First-principles data

Q: What does r²SCAN+rVV10 give for SnWSe5 (Pca21)?
A: The density is 5.93 g/cm³, the energy above competing phases is 68 meV/atom and the cohesive energy is 4.01 eV/atom.

Task: estimate the DFT-r2SCAN result for Sr7Ga4TiTa4O24 (P1).
Answer: density 6.90 g/cm³ and cohesive energy 6.19 eV/atom